Computed values

Formula, Case, Method, Remark, "O 1s binding energy shift in the initial-state approximation, relative to the O mean in the pristine film [eV]"
InGaZnO4 quenched into the amorphous state at 270 K ps⁻¹, "O atom (neighbours Ga at 1.80 Å (which has 4 O), Zn at 1.94 Å (4 O), In at 2.12 Å (5 O)), pristine structure from quench run 2", r²SCAN, not checked against measurements; a learned potential made the glass, 0.05